Computed values

[PBE0-D3(BJ)//ωB97X-D3(BJ)] gas-phase dissociative electron attachment e⁻ + SiMe2(OH)2 → SiMe(OH)2 + CH3⁻ (remark: not checked against measurements): reaction threshold energy from thermochemistry at 0 K = 3.97 eV
[r2SCAN+rVV10//rev-vdW-DF2] PtAl2 (Fm-3m), (311) surface plane, outer planes as cut: Pt/Al/Al/Pt at depths of 0.0/0.4/1.3/1.8 Å (remark: not checked against measurements): E_vac − E_F = 4.32 eV
[PBEsol on HSE06 geometries] Si, substitutional Pt dopant paired with an interstitial O atom (Pt_{Si}–O_{i}), charge -1, spin 1/2, about Cs symmetry, nucleus: Si with 4 Si at 2.35 to 2.37 Å, 3.81 Å from the atom with the most spin, mean of 2 alike (remark: not a gapped ground state in this method; sensitive to the k-mesh): net spin within the atom's Voronoi cell = 0.025 electrons
[HSE06 on r2SCAN+rVV10 geometries] cubic rocksalt (B1) AlN with 16.7% boron substitution on the cation sublattice, 0 GPa, Al40B8N48 quasirandom supercell, single configuration (remark: this method missed its lab check): calculated E_g (counting any defect levels) = 4.56 eV
[PBEsol ΔSCF on r2SCAN+rVV10 geometries] Rh(111) (clean surface), Co atom (bonded to 5 C; one of 2 alike) of intact adsorbed dicobalt hexacarbonyl tert-butylacetylene, surface coverage 1.01 nm⁻² (remark: not checked against measurements; at best metastable, as a reacted form is lower; less sure for a transition metal in a compound): core-level Co 2p3/2 binding-energy shift (relative to Co bonded to 5 C and Co in gaseous CCTBA, after adding the adsorbate-free surface's work function) = -2.03 eV
[r2SCAN] Co impurity at the fcc Cu Σ9[1-10](111)/(-1-15) asymmetric tilt grain boundary, substitutional at the most open Cu site, one solute per 1.00 nm² (remark: this method missed its lab check): segregation energy ΔE_seg from a bulk Cu substitutional site (negative if bound) = 0.03 eV
[r2SCAN] CdTe (F-43m), (111) surface, 18.9 Å slab, relaxed in the 1×1 cell, cut between atomic planes 2.84 Å apart, with Cd outermost on one side and Te on the other (remark: may depend on the slab's thickness): E_vac − E_F (on the side cut with Cd outermost) = 3.40 eV, E_vac − E_F (on the side cut with Te outermost) = 6.42 eV
[harmonic transition-state theory on optB88-vdW//rev-vdW-DF2] the reaction SiH(CH3)3* → Si(CH3)3* + H* on Ir(111) (remark: the same calculation in rev-vdW-DF2 missed its lab check on barriers; the path may rise further; it probably has a faster way to split; only an estimate, as no saddle converged): base-10 logarithm of the forward reaction rate constant in s⁻¹ at 200 °C = 10.4, base-10 logarithm of the forward reaction rate constant in s⁻¹ at 300 °C = 10.7, base-10 logarithm of the forward reaction rate constant in s⁻¹ at 400 °C = 11.0, log10(k_rev/s⁻¹) at 300 °C, per site at unit coverages = 0.0, reactive sticking coefficient at 300 °C (log10) = -0.1
[RPBE-D3//r2SCAN+rVV10] HCOOH adsorbed on bare MgO(100), coverage 0.71 per nm², intact (remark: at best metastable, as a reacted form is lower in r2SCAN+rVV10): adsorption energy E_ads (negative = exothermic) = -0.25 eV
[LAK with a full core hole on r2SCAN geometries] InGaZnO4 quenched into the amorphous state at 270 K ps⁻¹, O atom (neighbours Ga at 1.92 Å (which has 4 O), Zn at 2.03 Å (4 O), Zn at 2.07 Å (3 O), In at 2.12 Å (5 O); 2.48 Å from the defect) at an O vacancy (charge 0; the missing O was bonded to 2 In and 1 Zn; nearest metals Zn at 1.7 Å, In at 1.9 Å, In at 2.4 Å, Zn at 2.9 Å and Zn at 3.1 Å) (remark: such values missed their lab check; a learned potential made the glass): shift in the O K-edge absorption threshold with respect to the same atom without the defect = -0.55 eV, E_centroid(with defect) − E_centroid(without defect) for the same atom's O K-edge absorption = -0.27 eV
[transition-state theory on HSE06-D3(BJ)//r2SCAN+rVV10] amorphous MoO3 slab with a surface OH density of 4.1 per nm², modeling the native oxide on molybdenum, butylphosphonic acid adsorbed, 10 Pa gas pressure, 1.46 nm² cell (remark: not checked against measurements; one patch of a glass that a learned potential made): log10 of the equilibrium fractional coverage by the intact molecule at 250 °C, ignoring reactions = -0.4
[a collision-limit estimate on r2SCAN-D4//PBE0-D3(BJ)] gas-phase reaction TaF4(hmds) → TaF4 + hmds, hmds: bis(trimethylsilyl)amido (remark: not checked against measurements): log10 of an upper bound on the high-pressure rate constant in s⁻¹ at 200 °C = -25.2, log10 of an upper bound on the high-pressure rate constant in s⁻¹ at 300 °C = -17.1, log10 of an upper bound on the high-pressure rate constant in s⁻¹ at 400 °C = -11.4
[DD-r2SCAN] monoclinic ZrO2 (P21/c), In at the Zr position (In_{Zr}), net magnetization 1 μB (q = 0), 0 μB (q = -1) (remark: the same atoms are lower as another defect): configuration coordinate displacement ΔQ for the 0/-1 transition = 2.74 amu^½ Å, largest atomic displacement between the 0 and -1 charge states = 0.20 angstrom
[PBEsol] Pd atom adsorbed on the Pd termination of Fe2P-type Pd2Si(11-20), ideal surface with the energetically preferred termination (remark: the same calculation in r2SCAN missed its lab check on pure metals' adatoms; this ideal face wouldn't be stable in equilibrium; the crystal distorts easily, so it may depend on the cell): diffusion barrier E_m along [001] = 0.95 eV, diffusion barrier along [001] measured from the lowest-energy metastable state on the pathway = 0.30 eV
[rev-vdW-DF2//r2SCAN+rVV10] hydroxylated (101) surface of α-cristobalite SiO2, 4.9 OH nm⁻², all single silanols, reaction O-Zr(NMe2)3* → O-Zr(NMe2)(NMeCH2)* + HNMe2 (hydrogen transfer between ligands; following O-H* + Zr(NMe2)4 → O-Zr(NMe2)3* + HNMe2; the grafted Zr is bonded to one O and one OH of the surface), in-plane supercell area 1.63 nm² (remark: not checked against measurements; a lower path may exist; other bonds change too): reverse activation energy from the adsorbed products = 0.98 eV
[r2SCAN+rVV10] Ca-Si co-doped wurtzite AlN with 16.7% Ca and 16.7% Si on the cation sites, (0001)-oriented film at -3% biaxial strain, single Al32Ca8Si8N48 special quasirandom structure: volume per cation = 21.34 Å³, lattice constant ratio (c/a) = 1.679, u_avg (wurtzite internal parameter) = 0.3745, average in-plane stress (positive = tensile, negative = compressive) = -12.4 GPa